Simulation summary

Task: estimate the r²SCAN result for Zr16N15 in Im-3m.
Answer: average volume per atom 12 Å^3/atom